Formula	Space group	System	Functional	Remark	Work function [eV]
ordered Hf1.5Zr0.5CSn (11-20) surface	No. 156	8.3-Å-thick slab	vdW-DF2	-	4.07
AgAl3Ge2Y3 (10-10) surface	No. 189	18.1-Å-thick slab	BEEF-vdW	-	3.13
BiO4Ru (001) surface	No. 14	11.0-Å-thick slab	DFT (PBEsol)	-	4.96
Ge2IrPd (100) surface	No. 31	7.3-Å-thick slab	HISS+SOC	-	4.77
SrMgAl4	P6/mmm	(10-10) surface, 12.0 Å film	r2SCAN meta-GGA	-	4.18
AuMoV2 (100) surface	No. 129	9.2-Å-thick slab	BEEF-vdW	-	4.20
HfIr2Mg (110) surface	No. 123	4.5-Å-thick slab	HSE06 hybrid DFT	doubtful	4.25
CuNiZr4 (100) surface	No. 97	9.8-Å-thick slab	HISS	-	3.13
N2SbU2 (11-20) surface	No. 164	3.8-Å-thick slab	DFT (PBEsol)	-	3.41
OSn2Ti6 (111) surface	No. 225	4.8-Å-thick slab	HSE06 hybrid DFT	-	4.64
O2Sb3Sr6 (101) surface	No. 139	4.9-Å-thick slab	DFT (PBEsol)	-	2.95
LaNi4Si2 (101) surface	No. 140	10.3-Å-thick slab	DFT (PBEsol)	-	3.53
CVZr2 (11-20) surface	No. 194	6.4-Å-thick slab	r2SCAN meta-GGA	doubtful	3.17
Au6InSn3 (110) surface	No. 36	13.9-Å-thick slab	optB88-vdW	-	4.54
CaMg3 (10-11) surface	No. 194	11.8-Å-thick slab	optB88-vdW	-	3.64
FePdP	P4/nmm	(100) surface, 9.0 Å film	HSE06 hybrid DFT	-	4.84